formula; case; functional; remark; principal component of A(¹⁴N) with the smallest absolute value [MHz]; intermediate-magnitude principal value of the ¹⁴N hyperfine tensor [MHz]; largest-magnitude principal value of the ¹⁴N hyperfine tensor [MHz]; core contribution to A_iso(¹⁴N) [MHz]
beta-silicon nitride; H–vacancy defect pair (H_i–Va_N), charge +1, spin 1/2, on the N site with 3 Si at a mean 1.73 Å, about Cs symmetry, nucleus: N with 3 Si at 1.70 to 1.73 Å, 4.67 Å from the atom with the most spin; HSE06; this charge is never the stable one; 9.61; 9.77; 15.2; -1.57